Computed values

compound  space group  system  functional  substitution energy [eV]
trigonal GaBiTeO₆  P312  Ge-for-Ga substitution, substitution level 1/6  PET-MAD-S 1.6 (machine-learned potential)  0.62